Computed values

DFT-HSE06 gives RaIn4Te7 in Pc, no. 7 a computed least direct gap of 1.79 eV.
HSE06 with spin-orbit coupling where it matters, at 300 K gives CuCdAlTe3 in Cm, no. 8 a density-of-states mass of the electrons in HSE06 of 0.14 mₑ.
DFT-r2SCAN predicts that Nd3Ni2TaO9 in P21/c, no. 14 has a bulk modulus of 168 GPa.
DFT-r2SCAN gives ZnAl4ON4 in R3m (temperature: 300, grain: 20) a lattice thermal conductivity along c at 300 K by the Boltzmann equation in r2SCAN of 19.45 W/(m K).
HSEsol gives chalcopyrite GaAlAs2 in I-42d, no. 122 a computed least direct gap of 1.97 eV, a computed band gap with spin-orbit coupling of 1.85 eV, a density of 4.57 g/cm³ and an energy above competing phases of 4 meV/atom.
Meep, on r2SCAN with the gap of HSE06 gives Nd4Cd15S21 in Cm, no. 8 a wire-grid extinction ratio at 193 nm of 36.5 dB and a wire-grid transmittance at 193 nm of 25 %.
DFT-HSE06 predicts that LiGeBO3 in P63 has an energy of formation of -2.04 eV/atom.
DFT-r2SCAN predicts that W3Tc(331) surface in Fm-3m, no. 225 has a surface energy of 3.44 J/m2.
DFT-r2SCAN gives MgZrRhGa in F-43m a net moment of 0.00 μB/atom.
DFT-HSE06 predicts that La2YTa3O12 in C2/c, no. 15 has a computed band gap of 5.70 eV.
r2SCAN+DMFT at 600 K with a fixed double counting predicts that Co5Ga8 in I41/a, no. 88 (double counting: fixed, bands: r2scan, kelvin: 600) (remark: with mostly assumed scattering) has a paramagnet's power factor at 600 K by DMFT of 0.0 μW/(cm K²) and a paramagnet's electronic thermal conductivity at 600 K by DMFT of 8.9 W/(m K).
DFT-r2SCAN predicts that Rb3HgO(PO4) in Cm has a static permittivity of 5.4.